DFT results

## Al2 As3 Ga1 (No. 21)
GFN1-xTB (tight binding) results
elastic Debye temperature θD: 304.4 K

## KAgB2O4 (Cm)
MACE-MPA-0 (machine-learned potential) results
elastic Debye temperature θD: 273.0 K

## In1 Rh2 Y2 (No. 71)
HSE06 results
elastic Debye temperature θD: 246.4 K

## O6 Ta1 V1 Zn1 (No. 1)
PBEsol results
elastic Debye temperature θD: 267.0 K

## Ag1 Al1 Cu1 (No. 187)
PBEsol results
elastic Debye temperature θD: 345.5 K

## Al1 As1 O6 Sr2 (No. 225)
PBEsol results
elastic Debye temperature θD: 702.4 K

## Ba6MoWO12 (R-3)
PET-OMat-S (machine-learned potential) results
elastic Debye temperature θD: 263.6 K

## Mo3 Ti1 (No. 123)
PBEsol results
elastic Debye temperature θD: 404.6 K

## LuScCu2O2Te2 (P4mm)
PBEsol results
elastic Debye temperature θD: 275.8 K

## In1 Ta3 (No. 123)
HISS+SOC results
elastic Debye temperature θD: 312.6 K

## Hf1 Hg1 O3 (No. 167)
SevenNet-l3i5 (machine-learned potential) results
elastic Debye temperature θD: 360.5 K

## K1 Rb1 Se2 Zn1 (No. 46)
N12 results
elastic Debye temperature θD: 171.3 K

## Br2 Cl1 Na3 (No. 164)
PBEsol+SOC results
elastic Debye temperature θD: 238.1 K

## Co1 Cu7 (No. 69)
EAM (force field) results
elastic Debye temperature θD: 352.6 K

## HfAuAl (P-6m2)
HSE06 results
elastic Debye temperature θD: 313.7 K

## Rb2CaCl2Br2 (I4/mmm)
PBEsol results
elastic Debye temperature θD: 173.7 K

## BaCuZnGa (R3m)
PBEsol results
elastic Debye temperature θD: 227.6 K

## CaMg2AsBi (P3m1)
PBEsol results
elastic Debye temperature θD: 275.3 K

## Ag1 As1 Y1 (No. 187)
PBEsol results
elastic Debye temperature θD: 282.4 K

## In1 S4 Zr2 (No. 10)
PBEsol results
elastic Debye temperature θD: 259.0 K

## Li1 Te2 Y1 (No. 164)
PBEsol results
elastic Debye temperature θD: 235.4 K

## Lu5 O12 Sc1 W1 (No. 1)
PBEsol results
elastic Debye temperature θD: 411.1 K

## Mg2CdSc6In3 (C2/m)
PET-OMat-S (machine-learned potential) results
elastic Debye temperature θD: 292.9 K

## Ag1 Se3 Ta1 (No. 63)
PBEsol results
elastic Debye temperature θD: 243.3 K